(110)Si/SiO2 structure, Si atom (bonded to 1 H at 1.58 Å, 1 O at 1.64 Å and 2 Si at 2.32 to 2.37 Å; bonded to the added H; 0.7 Å into the Si from the interface) at interstitial H (charge +1; 1.2 Å into the Si from the interface) in a stack | r2SCAN ΔSCF on HSE06 geometries (remark: atoms' shifts narrowly missed their lab check; one small model of the interface; includes a wider rearrangement of the stack; the frozen core made Si's shifts 12% too large in test molecules) | Si 2p CLS vs. the average BE inside defect-free Si 2.04 eV
silicon-I, Y interstitial (Y_i), charge +3, atom: Si with 4 Si at 2.31 to 2.52 Å and 1 Y at 2.61 Å, 2.6 Å from the defect | HSE06 ΔSCF on r2SCAN geometries (remark: such values missed their lab check; one k-point can split like atoms by about 0.3 eV; the frozen core may make Si's shifts 10 to 20% too large) | Si 2p core-level shift relative to the perfect crystal 1.48 eV